Crystal; Symmetry; Method; Result; measured
Sn2AsP; R-3m; DFT-r2SCAN; "width of the energy range where the principal components of Re ε differ in sign 0.00 eV; average interband ε₂ between 800 and 2500 nm 3.2"; -
LaNiPt; P-6m2; DFT-r2SCAN; total magnetic moment per atom 0.0 μB/atom; -
Ta15W; Pm-3m; DFT-r2SCAN; "average Bader charge of Ta 0.06 e; average Bader charge of W -0.90 e"; -
Rb4AcNp3O12; C2/m; r2SCAN+U; ΔHf -2.9 eV/atom; -
MgPtGa2; Cmcm; DFT-r2SCAN; "Vzz at the Mg nucleus 2.61 ×10²¹ V/m²; EFG asymmetry parameter η at the Mg site 0.94; magnitude of the Mg quadrupole coupling constant 12.6 MHz; highest nuclear quadrupole resonance frequency of magnesium 3.36 MHz; Vzz at the Ga nucleus 3.78 ×10²¹ V/m²; EFG asymmetry parameter η at the Ga site 0.24"; -
hemihedrite (Pb10ZnCr6Si2O32F2); -; DFT-r2SCAN; "Bader volume averaged over Pb sites 21.7 Å3; Bader volume averaged over Zn sites 8.6 Å3; Bader volume averaged over Cr sites 7.1 Å3; Bader volume averaged over Si sites 2.9 Å3; Bader volume averaged over O sites 15.2 Å3; Bader volume averaged over F sites 13.2 Å3"; -
K2PbZrTe4; P2/m; r2SCAN+rVV10; me* 0.56 mₑ; -
CuNi2(PO4)2; P-1; r2SCAN+U; "hole effective mass at 20° from the normal to the ac plane 6.0 mₑ; effective mass of holes at 9° to the a-axis 9.8 mₑ"; -
RhGaGe; F-43m; DFT-r2SCAN; "unscreened free-electron (Drude) plasma energy 7.42 eV; energy of the lowest plasmon mode 15.24 eV; −ε1/ε2 at 633 nm 0.52; fraction of incident sunlight absorbed by an opaque specimen 32 %; visible transmittance T_vis at a film thickness of 10 nm 36 %; average interband ε₂ between 800 and 2500 nm 18"; -
Pd4Pt4Al; I4/mmm; DFT-r2SCAN; "stiffness coefficient c11 338 GPa; stiffness coefficient c12 139 GPa; stiffness coefficient c13 190 GPa; stiffness coefficient c33 267 GPa; stiffness coefficient c44 80.1 GPa; stiffness coefficient c66 33.6 GPa"; -
Sc5InGa4; P4/mmm; DFT-r2SCAN; "width of the energy range where the principal components of Re ε differ in sign 0.00 eV; average interband ε₂ between 800 and 2500 nm 34"; -
Cs3GeTe3; C2/c; r2SCAN+rVV10; stiffness coefficient c46 0.7 GPa; -
Hf2InAl; P4/mmm; DFT-r2SCAN; "imaginary part of the interband dielectric function at 0.5 eV 35; imaginary part of the interband dielectric function at 0.75 eV 33; imaginary part of the interband dielectric function at 1 eV 28; imaginary part of the interband dielectric function at 1.25 eV 26; imaginary part of the interband dielectric function at 1.5 eV 22; imaginary part of the interband dielectric function at 2 eV 16"; -
diboron trisulfide; Cc; DFT-HSE06; "calculated smallest valence-to-conduction band separation at the same k-point 3.30 eV; bandgap calculated with spin–orbit coupling (SOC) 3.01 eV"; B2S3 (phase not stated): band gap = 3.7 eV
AgGa3Cr8Se16; P-4m2; DFT-r2SCAN; "number of 4d electrons per silver atom in filled states 9.8; DOS-weighted average of E − EF over occupied Ag 4d states -4.44 eV; number of 4s electrons per gallium atom in filled states 1.1; DOS-weighted average of E − EF over occupied Ga 4s states -8.07 eV; number of 4p electrons per gallium atom in filled states 1.6; number of 3d electrons per chromium atom in filled states 4.7"; -
NaBaSeF; P4/nmm; r2SCAN+rVV10; calculated bandgap 3.5 eV; -
Sr5In2P6; Pbam; r2SCAN+rVV10; "first-neighbor distance r(P–P) 2.27 Å; In–P nearest-neighbor distance 2.55 Å; Sr–P nearest-neighbor distance 3.08 Å"; -
CsK2OI; P4/mmm; r2SCAN+rVV10; average volume per atom 33 Å^3/atom; -
Sr4GeP4; P4_2/nmc; r2SCAN+rVV10; "Ge–P nearest-neighbor distance 2.36 Å; Sr–P nearest-neighbor distance 3.09 Å"; -
La4Rh7Ga6; Im-3m; DFT-r2SCAN; "imaginary part of the interband dielectric function at 0.5 eV 44; imaginary part of the interband dielectric function at 0.75 eV 56; imaginary part of the interband dielectric function at 1 eV 38; imaginary part of the interband dielectric function at 1.25 eV 24; imaginary part of the interband dielectric function at 1.5 eV 24; imaginary part of the interband dielectric function at 2 eV 15"; -
CuSeF; Pmn21; DFT-r2SCAN; ρλ along the worst axis 99.5 ×10⁻¹⁶ Ω m²; -
HfNb5Mo4; P4/mmm; DFT-r2SCAN; "average Bader charge of Hf 0.60 e; average Bader charge of Nb 0.36 e; average Bader charge of Mo -0.60 e"; -
NiMnS4; Imma; DFT-r2SCAN; "maximum spin moment within an atomic sphere 2.94 μ_B; ΔE (lowest non-altermagnetic order minus lowest altermagnetic order) -61 meV per magnetic atom"; -
RbZn13; Fm-3c; DFT-r2SCAN; "unscreened free-electron (Drude) plasma energy 3.47 eV; energy of the lowest plasmon mode 10.84 eV; −ε1/ε2 at 633 nm 0.44; fraction of incident sunlight absorbed by an opaque specimen 30 %; visible transmittance T_vis at a film thickness of 10 nm 13 %; average interband ε₂ between 800 and 2500 nm 66"; -